Computed values

Q: What does MS-B86bl give for OsRuFe₂P₄ in Pm?
A: The density of states within about 0.4 eV of the Fermi level is 0.333 states/eV per atom, the spin polarisation near the Fermi level is -22.62 %, the largest spin moment on one atom is 0.355 μB and the energy of mixing from RuFeP2 and OsFeP2 in the Pmc21 structure is -1.355 meV/atom.

Task: estimate the r2SCAN+rVV10 result for Cr substituting for Mn in MnFe3N4 in I-42m (1 in 4).
Answer: spin polarisation near the Fermi level -4.80 %

Task: estimate the r2SCAN+rVV10+SOC result for a Se atom occupying a S lattice site (Se_S) (next to 4 Sc) in Sc₅AgS₈ in I4̄m2 (1 in every 16 substituted).
Answer: substitution energy 0.55 eV

Task: estimate the LDA result for the MgZrPdAg (110) surface in F4̄3m (film thickness 13.9 Å) (remark: doubtful: it includes the strain energy of another functional's geometry).
Answer: surface energy 1.50 J/m2

Q: What does r²SCAN give for Ta3Au2 in I4/mmm?
A: The density of states within about 0.4 eV of the Fermi level is 0.558 states/eV per atom.

Task: estimate the r2SCAN-L result for LaAu₂Zn₂ in I4/mmm.
Answer: density of states within about 0.4 eV of the Fermi level 0.564 states/eV per atom

Task: estimate the HSE12 result for In₈N₅As₃ in P3m1.
Answer: density of states within about 0.4 eV of the Fermi level 0.054 states/eV per atom

Task: estimate the PBEsol result for Y5TiN6 in C2/m.
Answer: elastic Debye temperature 662.0 K

Task: estimate the r²SCAN result for the AgMnSe₂ (112̄0) surface in R3m (film thickness 7.3 Å) (remark: not the ground state).
Answer: density of states within about 0.2 eV of the Fermi level 0.311 states/eV per atom, spin polarisation near the Fermi level 100 % and largest spin moment on one atom 4.081 μB

Task: estimate the PBEsol result for YMg₇C₈N₁₆ in C2/m (middle impurity pair).
Answer: calculated gap between filled and empty levels 1.641 eV

Q: What does B3LYP+SOC give for ordered AlSb₀.₅P₀.₅ in P4̄m2?
A: The calculated band gap is 1.67 eV.

Task: estimate the revPBE0 result for Zr substituting for Zn in LiNbO3-type ZnGeO3 in R3c (1 in 8).
Answer: calculated widest gap near the Fermi level 4.157 eV and calculated gap between filled and empty levels 4.157 eV